According to optB88-vdW on rev-vdW-DF2 geometries, an ordered monolayer of the alkyne C8H6 (R-C≡CH → RCC* + ½ H2, R = phenyl) on clean Al(111) (grafting density 4.15 molecules/nm², 2 per simulation cell) (remark: not checked against measurements; a thicker slab binds a little more weakly) has an energy of reaction per attached molecule starting from the unfunctionalised substrate and the gas (negative if downhill) of -1.16 eV.

At the rev-vdW-DF2 level, an ordered monolayer of the phosphonic acid C12H24F3O3P (R-PO(OH)2 → RPO3H* + H*, R = 12,12,12-trifluorododecyl, H* on a surface anion) on pristine anatase TiO₂(101) (grafting density 3.45 molecules/nm², 2 per simulation cell) (remark: not checked against measurements) shows an energy of reaction per attached molecule starting from the unfunctionalised substrate and the gas (negative if downhill) of -3.07 eV and a reaction energy per unit area relative to the uncoated surface and gas-phase molecules (negative = favorable) of -10.6 eV/nm².

According to optB88-vdW on rev-vdW-DF2 geometries, an ordered monolayer of the carboxylic acid C8H8O2 (R-COOH → RCOO* + ½ H2, R = benzyl) on clean Ir(111) (grafting density 3.93 molecules/nm², 2 per simulation cell) (remark: not checked against measurements; a thicker slab probably binds a little more strongly) has an energy of reaction per attached molecule starting from the unfunctionalised substrate and the gas (negative if downhill) of -1.55 eV.

According to rev-vdW-DF2, an ordered monolayer of the phosphonic acid C2H7O3P (R-PO(OH)2 → RPO3H* + ½ H2, R = ethyl) on clean Ni(111) (grafting density 4.81 molecules/nm², 1 per simulation cell) (remark: not checked against measurements) has an energy of reaction per attached molecule starting from the unfunctionalised substrate and the gas (negative if downhill) of -1.58 eV, a reaction energy per unit area relative to the uncoated surface and gas-phase molecules (negative = favorable) of -7.6 eV/nm² and a Φ_bare of 5.37 eV.

At the r2SCAN+rVV10 on rev-vdW-DF2 geometries level, an ordered monolayer of the amine C6H7N (R-NH2 → RNH2*, R = phenyl) on clean Cu(110) (grafting density 4.46 molecules/nm², 2 per simulation cell) (remark: not checked against measurements; a thicker slab binds a little more weakly) shows an energy of reaction per attached molecule starting from the unfunctionalised substrate and the gas (negative if downhill) of -1.15 eV.

According to optB88-vdW on rev-vdW-DF2 geometries, an ordered monolayer of the carboxylic acid C19H38O2 (R-COOH → RCOO* + H*, R = octadecyl, H* on a surface anion) on clean hexagonal La₂O₃(0001) (grafting density 2.99 molecules/nm², 2 per simulation cell) (remark: not checked against measurements; includes a rearrangement of the surface) has an energy of reaction per attached molecule starting from the unfunctionalised substrate and the gas (negative if downhill) of -3.99 eV.

According to r2SCAN+rVV10 on rev-vdW-DF2 geometries, an ordered monolayer of the sulfonic acid C18H38O3S (R-SO3H → RSO3* + H*, R = octadecyl, H* on a surface anion) on alpha-phase Al₂O₃ with a clean exposed (11̄02) plane (grafting density 2.74 molecules/nm², 2 per simulation cell) (remark: not checked against measurements) has an energy of reaction per attached molecule starting from the unfunctionalised substrate and the gas (negative if downhill) of -4.98 eV.

According to optB88-vdW on rev-vdW-DF2 geometries, an ordered monolayer of the alcohol C10H5F17O (R-OH → RO* + ½ H2, R = 1H,1H,2H,2H-perfluorodecyl) on clean Au(111) (grafting density 2.75 molecules/nm², 1 per simulation cell) (remark: not checked against measurements; without the herringbone reconstruction) has an energy of reaction per attached molecule starting from the unfunctionalised substrate and the gas (negative if downhill) of -0.27 eV.

According to BEEF-vdW on rev-vdW-DF2 geometries, an ordered monolayer of the amine C12H27N (R-NH2 → RNH2*, R = dodecyl) on bare monoclinic ZrO2(001) (2.48 molecules per nm², 2 per cell) (remark: not checked against measurements; the surface may rebuild to a lower form; includes a rearrangement of the surface) has an energy of reaction per attached molecule starting from the unfunctionalised substrate and the gas (negative if downhill) of -1.87 eV.

According to optB88-vdW on rev-vdW-DF2 geometries, an ordered monolayer of the silanetriol C8H20O3Si (O-H* + R-Si(OH)3 → O-Si(OH)2R* + H2O, R = octyl) on hydroxylated rutile SnO2(110), with 4.7 terminal OH and 4.7 bridging OH per nm² (grafting density 3.11 molecules/nm², 2 per simulation cell) (remark: not checked against measurements; sensitive to the slab's thickness; the silanes aren't cross-linked) has an energy of reaction per attached molecule starting from the unfunctionalised substrate and the gas (negative if downhill) of -1.40 eV.

According to optB88-vdW on rev-vdW-DF2 geometries, an ordered monolayer of the silanetriol C10H7F17O3Si (O-H* + R-Si(OH)3 → O-Si(OH)2R* + H2O, R = 1H,1H,2H,2H-perfluorodecyl) on Si(111), with one OH on each top Si atom (grafting density 3.13 molecules/nm², 2 per simulation cell) (remark: not checked against measurements; the silanes aren't cross-linked) has an energy of reaction per attached molecule starting from the unfunctionalised substrate and the gas (negative if downhill) of -2.20 eV.

According to optB88-vdW on rev-vdW-DF2 geometries, an ordered monolayer of the thiol C8H18S (R-SH → RS* + ½ H2, R = octyl) on clean Pd(111) (grafting density 3.81 molecules/nm², 1 per simulation cell) (remark: not checked against measurements; r2SCAN+rVV10's magnetism here may be an artefact) has an energy of reaction per attached molecule starting from the unfunctionalised substrate and the gas (negative if downhill) of -2.46 eV.